DFT results

Task: estimate the r2SCAN result for Rb$_2$K$_2$RuO$_4$ in C2/m, No. 12.
Answer: stiffness matrix element C$_{44}$ 15.2 GPa, stiffness matrix element C$_{55}$ 19.3 GPa, stiffness matrix element C$_{66}$ 2.0 GPa, stiffness matrix element C$_{15}$ 11.5 GPa, stiffness matrix element C$_{25}$ 4.6 GPa and stiffness matrix element C$_{35}$ 12.8 GPa

Task: estimate the r2SCAN result for cubic AuHf₃N in Pm3̄m.
Answer: stiffness matrix element C$_{11}$ 353 GPa, stiffness matrix element C$_{12}$ 103 GPa and stiffness matrix element C$_{44}$ 76.3 GPa

Q: What does r2SCAN+rVV10 give for SrSnS$_3$ in R$\bar{3}$, No. 148?
A: The stiffness matrix element C$_{15}$ is 8.9 GPa.

Task: estimate the r2SCAN+rVV10 result for C$_{12}$H$_{15}$NO$_4$ in P$\bar{1}$, No. 2.
Answer: stiffness matrix element C$_{24}$ 2.8 GPa, stiffness matrix element C$_{25}$ -1.3 GPa, stiffness matrix element C$_{26}$ 0.5 GPa, stiffness matrix element C$_{34}$ 1.5 GPa, stiffness matrix element C$_{35}$ 0.5 GPa and stiffness matrix element C$_{36}$ -0.4 GPa

Q: What does r2SCAN give for CoGaGe in P4/nmm?
A: The stiffness matrix element C$_{11}$ is 221 GPa, the stiffness matrix element C$_{12}$ is 66.4 GPa, the stiffness matrix element C$_{13}$ is 81.2 GPa, the stiffness matrix element C$_{33}$ is 311 GPa, the stiffness matrix element C$_{44}$ is 85.3 GPa and the stiffness matrix element C$_{66}$ is 65.1 GPa.

Task: estimate the r2SCAN result for CaTeO3 in P21/c.
Answer: stiffness matrix element C$_{46}$ -2.5 GPa

Q: What does r2SCAN give for MnPd$_3$Pt$_4$ in I4/mmm, No. 139?
A: The stiffness matrix element C$_{11}$ is 277 GPa, the stiffness matrix element C$_{12}$ is 206 GPa, the stiffness matrix element C$_{13}$ is 170 GPa, the stiffness matrix element C$_{33}$ is 269 GPa, the stiffness matrix element C$_{44}$ is 87.8 GPa and the stiffness matrix element C$_{66}$ is 117 GPa.

Task: estimate the r2SCAN result for Ca$_2$YRuO$_6$ in P2$_1$/c, No. 14.
Answer: stiffness matrix element C$_{11}$ 235 GPa, stiffness matrix element C$_{12}$ 131 GPa, stiffness matrix element C$_{13}$ 85.5 GPa, stiffness matrix element C$_{22}$ 274 GPa, stiffness matrix element C$_{23}$ 83.8 GPa and stiffness matrix element C$_{33}$ 272 GPa

Q: What does r2SCAN give for Th2Re2Si2C in C2/m?
A: The stiffness matrix element C$_{44}$ is 70.4 GPa, the stiffness matrix element C$_{55}$ is 76.2 GPa, the stiffness matrix element C$_{66}$ is 105 GPa, the stiffness matrix element C$_{15}$ is -32.0 GPa, the stiffness matrix element C$_{25}$ is -14.1 GPa and the stiffness matrix element C$_{35}$ is 28.3 GPa.

Q: What does r2SCAN+rVV10 give for Sc5Bi4Se in I4/mmm?
A: The stiffness matrix element C$_{11}$ is 116 GPa, the stiffness matrix element C$_{12}$ is 63.6 GPa, the stiffness matrix element C$_{13}$ is 25.1 GPa, the stiffness matrix element C$_{33}$ is 158 GPa, the stiffness matrix element C$_{44}$ is 28.5 GPa and the stiffness matrix element C$_{66}$ is 67.5 GPa.

Q: What does r2SCAN give for LaPtF$_7$ in P2$_1$/c, No. 14?
A: The stiffness matrix element C$_{46}$ is -18.6 GPa.

Q: What does r2SCAN give for CuScHfSe4 in Imma?
A: The stiffness matrix element C$_{44}$ is 37.2 GPa, the stiffness matrix element C$_{55}$ is 38.0 GPa and the stiffness matrix element C$_{66}$ is 22.9 GPa.

Q: What does r2SCAN+rVV10 give for W$_3$MoSe$_2$S$_6$ in P3m1, No. 156?
A: The stiffness matrix element C$_{11}$ is 238 GPa, the stiffness matrix element C$_{12}$ is 54.7 GPa, the stiffness matrix element C$_{13}$ is 10.4 GPa, the stiffness matrix element C$_{33}$ is 49.4 GPa, the stiffness matrix element C$_{44}$ is 16.0 GPa and the stiffness matrix element C$_{14}$ is 0.0 GPa.

Q: What does r2SCAN give for HfTi$_5$N$_6$ in C2/m, No. 12?
A: The stiffness matrix element C$_{46}$ is 26.4 GPa.

Q: What does r2SCAN give for Zr$_2$Pd$_2$Al in C2/c, No. 15?
A: The stiffness matrix element C$_{46}$ is -5.8 GPa.

Q: What does r2SCAN give for FeCu$_5$ in C2/m, No. 12?
A: The stiffness matrix element C$_{11}$ is 218 GPa, the stiffness matrix element C$_{12}$ is 128 GPa, the stiffness matrix element C$_{13}$ is 134 GPa, the stiffness matrix element C$_{22}$ is 280 GPa, the stiffness matrix element C$_{23}$ is 76.6 GPa and the stiffness matrix element C$_{33}$ is 265 GPa.